First-principles data

Task: estimate the HSE06 with spin–orbit coupling result for the HgMgS (Hg content 18.75%)/HgZnSe (Hg content 18.75%) heterojunction (substrate: GaAs(001)).
Answer: conduction band offset ΔE_c (positive if lower in the first layer) -0.249 eV, valence band offset ΔE_v (positive if lower in the second layer) -1.287 eV, calculated energy gap of the first layer 3.195 eV and calculated energy gap of the second layer 1.659 eV

Q: What does HSE06 with spin–orbit coupling give for Al0.1875Ga0.8125As0.5625P0.4375/Al0.375Ga0.625P on AlAs0.1875P0.8125(001)?
A: The conduction band offset ΔE_c (positive if lower in the first layer) is -0.243 eV, the valence band offset ΔE_v (positive if lower in the second layer) is 0.443 eV, the calculated energy gap of the first layer is 1.923 eV and the calculated energy gap of the second layer is 2.123 eV.

Q: What does HSE06 with spin–orbit coupling give for the AlGaN (Al content 18.75%)/InAlN (In content 6.25%) heterojunction (substrate: GaN(0001))?
A: The conduction band offset ΔE_c (positive if lower in the first layer) is 0.761 eV, the calculated energy gap of the first layer is 3.572 eV and the calculated energy gap of the second layer is 4.718 eV.

Q: What does a dielectric-dependent hybrid with spin–orbit coupling give for the KTaO3/PbHf0.5Sn0.5O3 heterojunction (substrate: BiInO3(001)) (remark: this method failed a lab check: barrier for electrons)?
A: The conduction band offset ΔE_c (positive if lower in the first layer) is 0.544 eV.

Task: estimate the HSE06 with spin–orbit coupling result for the GaAs/GaAsP (P content 31.25%) heterojunction (substrate: GaAs0.6875P0.3125(001)).
Answer: conduction band offset ΔE_c (positive if lower in the first layer) 0.158 eV, valence band offset ΔE_v (positive if lower in the second layer) 0.185 eV, calculated energy gap of the first layer 1.373 eV and calculated energy gap of the second layer 1.716 eV

Q: What does HSE06 with spin–orbit coupling give for the GaAsSb (Sb content 50%)/GaAsSb (Sb content 68.75%) heterojunction (substrate: InP(001))?
A: The conduction band offset ΔE_c (positive if lower in the first layer) is 0.112 eV, the valence band offset ΔE_v (positive if lower in the second layer) is -0.202 eV, the calculated energy gap of the first layer is 0.741 eV and the calculated energy gap of the second layer is 0.652 eV.

Task: estimate the HSE06 with spin–orbit coupling result for Hg0.25Mg0.75Se/Hg0.4375Mg0.5625Se on ZnTe(110).
Answer: conduction band offset ΔE_c (positive if lower in the first layer) -0.332 eV, valence band offset ΔE_v (positive if lower in the second layer) -0.198 eV, calculated energy gap of the first layer 2.043 eV and calculated energy gap of the second layer 1.512 eV

Q: What does a dielectric-dependent hybrid with spin–orbit coupling give for the KNbO3/KTa0.25Nb0.75O3 heterojunction (substrate: KNbO3(001)) (remark: this method failed a lab check: barrier for electrons)?
A: The conduction band offset ΔE_c (positive if lower in the first layer) is 0.081 eV.

Task: estimate the HSE06 with spin–orbit coupling result for the InAlSb (In content 87.5%)/InGaSb (In content 87.5%) heterojunction (substrate: In0.875Al0.125Sb(110)) (remark: a layer has next to no gap).
Answer: conduction band offset ΔE_c (positive if lower in the first layer) -0.207 eV, valence band offset ΔE_v (positive if lower in the second layer) -0.059 eV, calculated energy gap of the first layer 0.303 eV and calculated energy gap of the second layer 0.037 eV

Q: What does HSE06 with spin–orbit coupling give for the InAlN (In content 12.5%)/GaN heterojunction (substrate: AlN(0001))?
A: The conduction band offset ΔE_c (positive if lower in the first layer) is -0.580 eV, the calculated energy gap of the first layer is 4.462 eV and the calculated energy gap of the second layer is 3.325 eV.

Task: estimate the a dielectric-dependent hybrid with spin–orbit coupling result for the SrSnO3/Ba0.5Pb0.5Hf0.75Sn0.25O3 heterojunction (substrate: Ba0.5Pb0.5Hf0.75Sn0.25O3(001)) (remark: this method failed a lab check: barrier for electrons).
Answer: conduction band offset ΔE_c (positive if lower in the first layer) 1.392 eV

Q: What does HSE06 with spin–orbit coupling give for the InAsSb (Sb content 68.75%)/InGaSb (In content 81.25%) heterojunction (substrate: In0.8125Ga0.1875Sb(001)) (remark: a layer has next to no gap)?
A: The conduction band offset ΔE_c (positive if lower in the first layer) is 0.299 eV, the valence band offset ΔE_v (positive if lower in the second layer) is -0.079 eV, the calculated energy gap of the first layer is -0.133 eV and the calculated energy gap of the second layer is 0.087 eV.

Q: What does HSE06 with spin–orbit coupling give for the AlAsSb (Sb content 50%)/InGaAs (In content 37.5%) heterojunction (substrate: InP(001))?
A: The conduction band offset ΔE_c (positive if lower in the first layer) is -0.874 eV, the valence band offset ΔE_v (positive if lower in the second layer) is -0.091 eV, the calculated energy gap of the first layer is 1.566 eV and the calculated energy gap of the second layer is 0.602 eV.

Q: What does HSE06 with spin–orbit coupling give for the Zn0.625Cd0.3125Mg0.0625S0.125Te0.875/CdSe heterojunction (substrate: GaSb(001))?
A: The conduction band offset ΔE_c (positive if lower in the first layer) is -0.978 eV, the valence band offset ΔE_v (positive if lower in the second layer) is 0.699 eV, the calculated energy gap of the first layer is 1.666 eV and the calculated energy gap of the second layer is 1.388 eV.

Task: estimate the a dielectric-dependent hybrid with spin–orbit coupling result for the K0.5Na0.5SbO3/BaTiO3 heterojunction (substrate: K0.5Na0.5SbO3(001)) (remark: this method failed a lab check: barrier for electrons).
Answer: conduction band offset ΔE_c (positive if lower in the first layer) 1.571 eV

Q: What does a dielectric-dependent hybrid with spin–orbit coupling give for the KTaO3/SrSn0.25Ti0.75O3 heterojunction (substrate: SrTiO3(001)) (remark: this method failed a lab check: barrier for electrons)?
A: The conduction band offset ΔE_c (positive if lower in the first layer) is 0.192 eV.

Q: What does a dielectric-dependent hybrid with spin–orbit coupling give for the La0.5Bi0.5Al0.75Sc0.25O3/KTa0.5Nb0.5O3 heterojunction (substrate: SrTiO3(001)) (remark: this method failed a lab check: barrier for electrons)?
A: The conduction band offset ΔE_c (positive if lower in the first layer) is -1.410 eV.

Q: What does HSE06 with spin–orbit coupling give for AlAs/GaAs0.4375P0.5625 on AlAs(001)?
A: The conduction band offset ΔE_c (positive if lower in the first layer) is 0.121 eV, the valence band offset ΔE_v (positive if lower in the second layer) is -0.443 eV, the calculated energy gap of the first layer is 1.992 eV and the calculated energy gap of the second layer is 1.671 eV.

Q: What does HSE06 with spin–orbit coupling give for the InGaAs (In content 43.75%)/InGaP (In content 93.75%) heterojunction (substrate: InP(001))?
A: The conduction band offset ΔE_c (positive if lower in the first layer) is 0.302 eV, the valence band offset ΔE_v (positive if lower in the second layer) is 0.436 eV, the calculated energy gap of the first layer is 0.627 eV and the calculated energy gap of the second layer is 1.365 eV.

Q: What does HSE06 with spin–orbit coupling give for the GaAs/InGaP (In content 93.75%) heterojunction (substrate: GaAs(001))?
A: The conduction band offset ΔE_c (positive if lower in the first layer) is -0.151 eV, the valence band offset ΔE_v (positive if lower in the second layer) is 0.301 eV, the calculated energy gap of the first layer is 1.304 eV and the calculated energy gap of the second layer is 1.454 eV.

Q: What does HSE06 with spin–orbit coupling give for InAs/Al0.25Ga0.75Sb on InAs(001)?
A: The conduction band offset ΔE_c (positive if lower in the first layer) is 1.106 eV, the valence band offset ΔE_v (positive if lower in the second layer) is -0.508 eV, the calculated energy gap of the first layer is 0.300 eV and the calculated energy gap of the second layer is 0.898 eV.

Q: What does HSE06 with spin–orbit coupling give for the AlAsP (P content 37.5%)/AlGaAs (Al content 37.5%) heterojunction (substrate: GaAs(001))?
A: The conduction band offset ΔE_c (positive if lower in the first layer) is 0.370 eV, the valence band offset ΔE_v (positive if lower in the second layer) is -0.493 eV, the calculated energy gap of the first layer is 1.935 eV and the calculated energy gap of the second layer is 1.812 eV.

Q: What does HSE06 with spin–orbit coupling give for the In0.625Al0.375As0.5625Sb0.4375/GaSb heterojunction (substrate: GaSb(001))?
A: The conduction band offset ΔE_c (positive if lower in the first layer) is 0.251 eV, the valence band offset ΔE_v (positive if lower in the second layer) is -0.426 eV, the calculated energy gap of the first layer is 0.764 eV and the calculated energy gap of the second layer is 0.589 eV.

Q: What does HSE06 with spin–orbit coupling give for the SiGe (Ge content 53.125%)/Si heterojunction (substrate: Si(110))?
A: The conduction band offset ΔE_c (positive if lower in the first layer) is -0.115 eV, the valence band offset ΔE_v (positive if lower in the second layer) is 0.574 eV, the calculated energy gap of the first layer is 0.663 eV and the calculated energy gap of the second layer is 1.123 eV.